compound, symmetry, case, method, result
Ga₂AlTe₃, No. 12, -, G0W0 with spin-orbit coupling, theoretical band gap Eg 2.2 eV
InGeSe3, P-31m, -, rev-vdW-DF2, ΔHf -0.4 eV/atom
HgBeSe₂, No. 122, (110) surface plane, DFT (r2SCAN), E_surf 0.3 J/m2
thallium(I) orthoborate (Tl₃BO₃), No. 176, (0001) surface plane, DFT (r2SCAN), E_surf 0.2 J/m2
Co₅Ni, No. 189, -, r²SCAN+rVV10, G-modulus 93 GPa; elastic modulus (E) 247 GPa
Li5Sr3Cd2, Cmmm, -, r²SCAN+rVV10, ΔHf -0.1 eV/atom
Ag₂Zn₇, No. 63, "neutral Zn vacancy defect (v_Zn), Zn-rich", DFT (r2SCAN), E_f 0.5 eV
Y4SiS3, I4/mmm, -, r²SCAN+rVV10, elongation of the equilibrium crystal shape 1.06; particle flatness (Wulff model) 1; surface energy weighted by Wulff facet area fractions 0.92 J/m2; formation energy of a 5 nm nanoparticle -1.842 eV/atom; sphericity of the equilibrium crystal shape 0.82; {001} Wulff area fraction 30 %
NaCrO(AsO₄), No. 15, -, DFT (r2SCAN), elongation of the equilibrium crystal shape 1.13; particle flatness (Wulff model) 1.302; largest {hkl} Wulff area fraction 29 %; surface energy weighted by Wulff facet area fractions 0.77 J/m2; formation energy of a 5 nm nanoparticle -1.792 eV/atom; sphericity of the equilibrium crystal shape 0.90
LiTlSe, No. 129, -, HSE06 with spin-orbit coupling, theoretical band gap Eg 1.2 eV
Dy2Rh3Si, R-3m, (01-15) surface, DFT (r2SCAN), E_surf 1.8 J/m2
Hg₂NpO₄, No. 15, -, r²SCAN+rVV10, magnetic moment per atom 0.0 Bohr magnetons per atom